Simulation summary

| Formula | System | Theory | Remark | E_B(In 3d) − ⟨E_B(In 3d, defect-free film)⟩ [eV] |
|---|---|---|---|---|
| amorphous InGaZnO4 | In atom (with a share of the trapped electrons; neighbours O at 2.12, 2.15, 2.26 and 2.29 Å; nearest metal Zn at 2.99 Å; 2.86 Å from the defect) at interstitial H (charge -1; as a hydroxyl; nearest metals Zn at 2.6 Å, Zn at 2.7 Å, In at 2.7 Å, In at 2.9 Å and Zn at 3.4 Å) | LAK ΔSCF on r2SCAN geometries | not checked against measurements; a learned potential made the glass; it may ionize in a larger cell; metals trap two of the electrons, and in HSE06 such forms are almost never as stable as charge +1; without the cell's charged background, about 0.2 eV higher per unit of positive charge | -0.79 |